[r²SCAN+rVV10] freestanding (111)-oriented film of cubic HfO₂ (P-43m, 5 cation layers thick), at -1.5% biaxial strain, bare, held to its symmetry (remark: not checked against measurements; keeps its phase only while its symmetry is held): ECoN in cation layer 1 (numbered from the positive face of the polarization) = 6.7, ECoN in cation layer 2 (numbered from the positive face of the polarization) = 7.5, ECoN in cation layer 3 (numbered from the positive face of the polarization) = 7.4, ECoN in cation layer 4 (numbered from the positive face of the polarization) = 7.5, ECoN in cation layer 5 (numbered from the positive face of the polarization) = 6.7
[r²SCAN+rVV10] nonpolar o-phase (Pbcn) ZrO₂ (110) film with 4 layers of metal ions and vacuum on both sides, indexed on a 5.0 × 5.6 × 5.2 Å cell, with 2 H2O taken up on each face per 39 Å² cell (remark: not checked against measurements; the Pbcn crystal isn't quite a minimum; it may have no barrier to the lower form; only metastable): effective coordination number in cation layer 1 from the surface, averaged over both faces = 5.9, effective coordination number in cation layer 2 from the surface, averaged over both faces = 6.1